DFT results

DD-RSH-CAM run on InAlP2 (P-4m2), potassium interstitial (remark: this charge state isn't settled) finished: K–P nearest-neighbour bond length for charge -1 = 2.84 Å
DFT (r2SCAN) run on InAl3P4 (P-43m), potassium-on-indium substitution, chemically ordered alloy finished: K–P nearest-neighbour bond length for charge +3 = 3.03 Å, displacement of K from the lattice site in charge state +3 = 0.95 Å, K–P nearest-neighbour bond length for charge 0 = 2.80 Å, displacement of K from the lattice site in charge state 0 = 0.58 Å, K–P nearest-neighbour bond length for charge -1 = 2.74 Å, displacement of K from the lattice site in charge state -1 = 0.45 Å